[DFT (PBEsol)] triclinic Be2AsP7 (P1, #1): isotropic shear modulus μ (Hill approximation) = 40.55 GPa, E_VRH = 98.22 GPa, isotropic Poisson ratio (VRH) = 0.211, longitudinal sound velocity vl (polycrystalline) = 6.061 km s⁻¹, transverse acoustic velocity vT in polycrystalline form = 3.668 km s⁻¹